Simulation summary

Within rev-vdW-DF2, a parallel bilayer of H-MoTe2 sliding from AbA BcB to AbA CaC stacking (under a vertical pressure of 4 GPa, sites lettered from the bottom, anions in capitals) (remark: not checked against measurements; sensitive to the choice of valence shells) is found to have a sliding barrier of 60.10 meV per unit cell, a sliding barrier per area of 5.592 meV/Å² and a peak interlayer shear stress of 1381 MPa.
a two-layer stack of SnS₂ over GaSe in parallel orientation with interlayer slip from AbbA BcA to AbbA CaB (bottom-up stacking notation, uppercase anions, strained into a commensurate 1×1 cell) was studied in r2SCAN+rVV10 (remark: not checked against measurements), where its sliding barrier (out of AbbA BcA stacking) equals 17.57 meV per unit cell, its sliding barrier per area (out of AbbA BcA stacking) equals 1.479 meV/Å² and its sliding barrier (out of AbbA CaB stacking) equals 12.11 meV per unit cell.
a parallel-aligned BN homobilayer undergoing in-plane interlayer translation from Ab Bc to Ab Ca registry (compressive normal stress of 2 GPa across the layers, letters run bottom to top, capital letters denote anions) was studied in optB86b-vdW (remark: not checked against measurements; sensitive to the choice of valence shells), where its sliding barrier equals 6.92 meV per unit cell, its sliding barrier per area equals 1.268 meV/Å² and its peak interlayer shear stress equals 435 MPa.
Within r2SCAN+rVV10, an antiparallel bilayer of SnSe2 on GaSe sliding from AbbA BaC to AbbA CbA stacking (sites lettered from the bottom, anions in capitals, strained to a common lattice) (remark: not checked against measurements) is found to have a sliding barrier (out of AbbA CbA stacking) of 16.50 meV per unit cell, a sliding barrier per area (out of AbbA CbA stacking) of 1.333 meV/Å² and a sliding barrier (out of AbbA BaC stacking) of 13.86 meV per unit cell.
Within optB86b-vdW, an antiparallel HfSe₂ homobilayer switching from AbC AcB to AbC BaC stacking by interlayer sliding (compressive normal stress of 8 GPa across the layers, letters run bottom to top, capital letters denote anions) (remark: not checked against measurements; sensitive to the choice of valence shells) is found to have a sliding barrier of 60.09 meV per unit cell, a sliding barrier per area of 4.991 meV/Å² and a peak interlayer shear stress of 1159 MPa.
Within r2SCAN+rVV10, an antiparallel bilayer of MoSe2 on WSe2 sliding from AbA BaB to AbA CbC stacking (sites lettered from the bottom, anions in capitals, strained to a common lattice) (remark: not checked against measurements) is found to have a sliding barrier (out of AbA BaB stacking) of 25.41 meV per unit cell, a sliding barrier per area (out of AbA BaB stacking) of 2.690 meV/Å², a sliding barrier (out of AbA CbC stacking) of 3.97 meV per unit cell and a peak interlayer shear stress (out of AbA BaB stacking) of 563 MPa.
an antiparallel HfS₂ homobilayer switching from AbC AcB to AbC BaC stacking by interlayer sliding (compressive normal stress of 4 GPa across the layers, letters run bottom to top, capital letters denote anions) was studied in optB86b-vdW (remark: not checked against measurements; sensitive to the choice of valence shells), where its sliding barrier equals 33.00 meV per unit cell, its sliding barrier per area equals 2.920 meV/Å² and its peak interlayer shear stress equals 701 MPa.
an antiparallel PtS₂ homobilayer switching from AbC AcB to AbC BaC stacking by interlayer sliding (compressive normal stress of 2 GPa across the layers, letters run bottom to top, capital letters denote anions) was studied in rev-vdW-DF2 (remark: not checked against measurements; sensitive to the choice of valence shells), where its sliding barrier equals 42.78 meV per unit cell, its sliding barrier per area equals 3.928 meV/Å² and its peak interlayer shear stress equals 964 MPa.
Within optB86b-vdW, a parallel bilayer of MoSe2 sliding from AbA BcB to AbA CaC stacking (under a vertical pressure of 1 GPa, sites lettered from the bottom, anions in capitals) (remark: not checked against measurements; sensitive to the choice of valence shells) is found to have a sliding barrier of 23.64 meV per unit cell, a sliding barrier per area of 2.520 meV/Å² and a peak interlayer shear stress of 670 MPa.
Within rev-vdW-DF2, a bilayer of α-In2Se3-type In2S3 (fourfold side down) on α-In2Se3-type In2S3 (fourfold side up) sliding from AcBbA BaAcB to AcBbA CbBaC stacking (registry given bottom first, anions in caps) (remark: not checked against measurements; a layer's own planes slip at some shifts, so it may keep its form only by symmetry; sensitive to the choice of valence shells; a change to the β form may be easier than sliding) is found to have a sliding barrier (out of AcBbA CbBaC stacking) of 21.07 meV per unit cell, a sliding barrier per area (out of AcBbA CbBaC stacking) of 1.607 meV/Å² and a sliding barrier (out of AcBbA BaAcB stacking) of 18.44 meV per unit cell.
Within r2SCAN+rVV10, a bilayer of α-In2Se3 (fourfold side down) on α-In2Se3 (fourfold side up) sliding from AcBbA BcCaB to AcBbA CaAbC stacking (at +1% biaxial strain, sites lettered from the bottom, anions in capitals) (remark: not checked against measurements; a layer's own planes slip at some shifts, so it may keep its form only by symmetry; a change to the β form may be easier than sliding) is found to have a sliding barrier of 21.46 meV per unit cell and a sliding barrier per area of 1.497 meV/Å².
a parallel two-layer stack of SnSe₂ on ZrSe₂ during interlayer slip from the AbC AbC state to the AbC BcA state (bottom-up stacking notation, uppercase anions, strained into a commensurate 1×1 cell) was studied in r2SCAN+rVV10 (remark: not checked against measurements), where its sliding barrier (out of AbC AbC stacking) equals 24.07 meV per unit cell, its sliding barrier per area (out of AbC AbC stacking) equals 1.921 meV/Å², its sliding barrier (out of AbC BcA stacking) equals 7.58 meV per unit cell and its peak interlayer shear stress (out of AbC AbC stacking) equals 377 MPa.